Calculated properties

Compound & System & Theory & Remark & Result \\
\hline
a-InGaZnO4 with a surface OH coverage of 6.9 per nm² & reaction Ru(tmm)(CO)3 → Ru(tmm)(CO)2* + CO (Ru(tmm)(CO)3 = tricarbonyl(trimethylenemethane)ruthenium) at a full inhibitor layer of (dimethylamino)trimethylsilane (bound by SiMe3(NMe2) + H* → SiC3H9* + C2H7N; 3.4 per nm²), 1.16 nm² supercell, gas pressure 10 Pa & transition-state theory on rev-vdW-DF2//r2SCAN+rVV10 & not checked against measurements; a structure isn't fully relaxed; from a constrained structure, not a true saddle; one patch of a glass that a learned potential made; the slab has a lower form; with estimated vibrations & log10 of the first-order rate constant for reaction of the adsorbed species, in s⁻¹, at 250 °C -24.7 \\
amorphous Si3N4 with 4.3 NH2 and 4.3 NH per nm² & reaction [C11H19O2]* + HfCl4 → Cl* + [C11H19O2]HfCl3 at a full inhibitor layer of 2,2,6,6-tetramethyl-3,5-heptanedione (enol) (bound by Hthd + NH2* → C11H19O2* + NH3; 1.7 per nm²), less one molecule per cell,, 1.16 nm² cell, gas at 10 Pa & transition-state theory on optB88-vdW//r2SCAN+rVV10 & not checked against measurements; its edge-sharing tetrahedra may be unusually reactive; one patch of a glass that a learned potential made; the reference layer relaxed to a lower form; the slab has a lower form; with estimated vibrations & log10 of the first-order rate constant for reaction of the adsorbed species, in s⁻¹, at 250 °C -11.3 \\
a-SiO2 with a surface OH coverage of 4.1 per nm² & reaction O-[C3H9Si]* + SiH(NMe2)3 → O-SiH(NMe2)2* + [C3H9Si]NMe2 (SiH(NMe2)3 = tris(dimethylamino)silane) at a full inhibitor layer of (dimethylamino)trimethylsilane (bound by SiMe3(NMe2) + H* → SiC3H9* + C2H7N; 2.8 per nm²), less one molecule per cell,, 1.45 nm² supercell, gas pressure 10 Pa & transition-state theory on HSE06-D3(BJ)//r2SCAN+rVV10 & not checked against measurements; one patch of a glass that a learned potential made; the slab has a lower form; with estimated vibrations & log10 of the first-order rate constant for reaction of the adsorbed species, in s⁻¹, at 250 °C -13.8 \\
a-HfO2 with a surface OH coverage of 6.7 per nm² & reaction [C2H5O]* + HfCp(NMe2)3 → NMe2* + [C2H5O]Hf(C5H5)(NMe2)2 (HfCp(NMe2)3 = (cyclopentadienyl)tris(dimethylamido)hafnium) at a full inhibitor layer of ethanol (bound by EtOH + OH* → C2H5O* + H2O; 5.9 per nm²), less one molecule per cell,, 1.19 nm² supercell, gas pressure 10 Pa & transition-state theory on HSE06-D3(BJ)//r2SCAN+rVV10 & not checked against measurements; a higher saddle may lie on the way; from a constrained structure, not a true saddle; one patch of a glass that a learned potential made; the constraint may raise the top; with estimated vibrations & log10 of the first-order rate constant for reaction of the adsorbed species, in s⁻¹, at 250 °C -20.8 \\
pristine Mo(110) & reaction [C4H7O]* + Ru(tmm)(CO)3 → [C4H7O]Ru(tmm)(CO)2* + CO (Ru(tmm)(CO)3 = tricarbonyl(trimethylenemethane)ruthenium) at a full inhibitor layer of butanal (bound by butanal → C4H7O* + ½ H2; 5.9 per nm²), 1.54 nm² supercell, gas pressure 10 Pa & transition-state theory on rev-vdW-DF2//r2SCAN+rVV10 & not checked against measurements; a structure isn't fully relaxed; from a constrained structure, not a true saddle; with estimated vibrations & log10 of the first-order rate constant for reaction of the adsorbed species, in s⁻¹, at 250 °C -36.8 \\
pristine W(110) & reaction SiH(NMe2)3 → SiH(NMe2)2* + NMe2* (SiH(NMe2)3 = tris(dimethylamino)silane) at a full inhibitor layer of butanethiol (bound by BuSH → C4H9* + S* + ½ H2; 2.7 per nm²), 1.48 nm² supercell, gas pressure 10 Pa & transition-state theory on rev-vdW-DF2//r2SCAN+rVV10 & not checked against measurements; an unconfirmed saddle; the inhibitors move aside, over an unknown barrier; with estimated vibrations & log10 of the first-order rate constant for reaction of the adsorbed species, in s⁻¹, at 250 °C -12.9 \\
a-Al2O3 with a surface OH coverage of 7.2 per nm² & reaction WF6 → WF5* + F* at a full inhibitor layer of bis(dimethylamino)dimethylsilane (bound by SiMe2(NMe2)2 + H* → SiC4H12N* + C2H7N; 1.8 per nm²), less one molecule per cell,, 1.11 nm² supercell, gas pressure 10 Pa & transition-state theory on HSE06-D3(BJ)//r2SCAN+rVV10 & not checked against measurements; from a constrained structure, not a true saddle; one patch of a glass that a learned potential made; other bonds change too; the slab has a lower form; the top may be a constrained point on the way into the layer; with estimated vibrations & log10 of the first-order rate constant for reaction of the adsorbed species, in s⁻¹, at 400 °C 7.3 \\
clean TiN(100) & reaction Ru(EtCp)2 → C14H17Ru* + H* (by C-H scission, on the surface's metal atoms; Ru(EtCp)2 = bis(ethylcyclopentadienyl)ruthenium) at a full inhibitor layer of butylphosphonic acid (bound by BuPO3H2 → PC4H10O3* + ½ H2; 5.6 per nm²), 1.78 nm² supercell, gas pressure 10 Pa & transition-state theory on optB88-vdW//r2SCAN+rVV10 & not checked against measurements; a surface atom is drawn up, over an unknown barrier; from a constrained structure, not a true saddle; its electronic state is in doubt; with estimated vibrations & log10 of the first-order rate constant for reaction of the adsorbed species, in s⁻¹, at 250 °C -79.8 \\
hydroxylated monoclinic ZrO2(-111), with 4.5 bridging OH per nm² & reaction [C6H6N]* + Ru(EtCp)2 → EtCp* + [C6H6N]Ru(EtCp)* (Ru(EtCp)2 = bis(ethylcyclopentadienyl)ruthenium) at a full inhibitor layer of aniline (bound by aniline + OH* → C6H6N* + H2O; 2.3 per nm²), 1.33 nm² cell, gas at 10 Pa & transition-state theory on optB88-vdW//r2SCAN+rVV10 & not checked against measurements; from a constrained structure, not a true saddle; with estimated vibrations & log10 of the first-order rate constant for reaction of the adsorbed species, in s⁻¹, at 250 °C -5.6 \\
pristine Ru(0001) & reaction MoCl5 → MoCl4* + Cl* at a full inhibitor layer of butanal (bound by butanal → C4H7O* + ½ H2; 3.8 per nm²), 1.57 nm² supercell, gas pressure 10 Pa & transition-state theory on rev-vdW-DF2//r2SCAN+rVV10 & not checked against measurements; a higher saddle may lie on the way; from a constrained structure, not a true saddle; the adsorbed precursor is ionized, so this holds only at about one per cell; the inhibitors move aside, over an unknown barrier; the top may be a constrained point on the way into the layer; with estimated vibrations & log10 of the first-order rate constant for reaction of the adsorbed species, in s⁻¹, at 400 °C 10.7 \\
H/Si(100)-(2×1) at one H per dimer atom & reaction Si-H* + SiH4 → Si-SiH3* + H2, 1.18 nm² supercell, gas pressure 10 Pa & transition-state theory on HSE06-D3(BJ)//r2SCAN+rVV10 & r2SCAN+rVV10 missed its lab check on sticking probabilities; with estimated vibrations & log10 of the first-order rate constant for reaction of the adsorbed species, in s⁻¹, at 250 °C -11.5 \\